Simulation summary

Formula & Symmetry & Case & Theory & Result \\
\hline
Mn$_{6}$MoO$_{12}$ & R$\bar{3}$ & - & DFT (r2SCAN) & ρ$_{calc}$ 5.27 g/cm3; formation energy with respect to competing phases 77 meV atom⁻¹; E$_{coh}$ 5.13 eV/atom \\
C$_{3}$Mn$_{6}$V & P6$_{3}$mc & double counting: fixed, bands: pbesol, kelvin: 600 & PBEsol+DMFT at 600 K with a fixed double counting, paramagnetic & energy gap from paramagnetic DMFT 0.0 eV; DFT+DMFT mass enhancement factor 2.27; γ per formula unit (DMFT) 66.2 mJ/(mol K²); DMFT long-time local moment along one axis in the paramagnetic state, maximum over sites 1.14 μB; largest instantaneous local magnetic moment along one axis from DMFT 2.33 μB \\
Ba3NiPt5 & P-3m1 & - & DFT (r2SCAN) & ΔE$_{f}$ -0.7 eV/atom \\
Bi$_{2}$NbO$_{5}$ & P$\bar{1}$ & - & r2SCAN+rVV10 & V/N 15 A^3/atom \\
HgSb$_{4}$Sn$_{2}$Zn & I$\bar{4}$ & (211) face & r2SCAN+rVV10 & E$_{surf}$ 0.6 J/m2 \\
Zr(CO$_{3}$)$_{2}$ (zirconium(IV) carbonate) & Pa$\bar{3}$ & - & r2SCAN+rVV10 & V/N 14 A^3/atom \\
Ta3Mo3C & P4/mmm & - & DFT (r2SCAN) & ΔE$_{f}$ -0.3 eV/atom \\
AgAsMoS & P6$_{3}$mc & - & DFT (r2SCAN) & magnetic moment per atom 0.0 μ_B/atom \\